## HfAuAgZn in F-43m
WC results
enthalpy of formation: -0.32 eV atom⁻¹